PBEsol predicts that orthorhombic MoMn₂B₄ (space group Immm) has an e-ph-limited resistivity at 300 K, minimised over current direction of 11.42 uOhm cm, a mean spin polarization of the phonon-limited electrical conductivity of 33 %, an abs(mean current spin polarization), e–ph scattering only of 33 % and a phonon-limited current spin polarization P, maximized over direction of 46 %.

r2SCAN predicts that rhombohedral La₂IrI (space group R3̄m) has an e-ph-limited resistivity at 300 K, minimised over current direction of 53.32 uOhm cm, a maximum-to-minimum directional resistivity ratio of 15.68, a ρ_ph(77 K) from Ziman's formula with r2SCAN of 17.24 uOhm cm, a phonon-limited temperature coefficient of resistivity α (r2SCAN, 300 K) of 0.34 % per K, a τ_Drude (300 K, r2SCAN) of 13.4 fs and a ħω_p (r²SCAN) of 2.17 eV.